With DFT (r2SCAN), we obtain for La$_{2}$Rh$_{3}$PtIn$_{2}$ [P3m1, No. 156] a mean atomic volume of 21.2 Å³/atom. Calculations on Sc$_{6}$InGa$_{5}$ [Immm, No. 71] with DFT (r2SCAN) yield a mean atomic volume of 19.2 Å³/atom.